Within PBEsol + Landauer transport, Co substituting for Si at the Σ9 (221)[1-10] symmetric tilt grain boundary in fluorite CoSi2 (2.36 solute atoms per nm²) (remark: the same calculation in r2SCAN missed its lab check on pure metals' clean boundaries; a lower, rearranged form isn't counted; what a magnetic solute adds depends strongly on the functional; the functionals differ on the solute's moment; may not be converged; its magnetic state is unsure) is found to have a segregation-induced change in GB specific resistance of 0.81 fΩ m², a RA product of 2.71 fΩ m², a mean electron reflection probability of 68.9 % and a Landauer G/A of 0.2547 ×10¹⁵ S/m². Within r²SCAN+rVV10, the band of the symmetric Ru-O stretch of O bonded to Al and three Ru (one mode per cell) at the reacting site after the step AlMe3 → AlMe2* + Me* on Ru(0001), with a quarter layer of O in hcp hollows (2×2) (cell area 1.0 nm²) (remark: the product may have lower forms) is found to have a ⟨d⟩ of the stretching bonds of 2.120 Å and a bond-projected interatomic force constant in Cartesian coordinates of 5.9 eV/Å².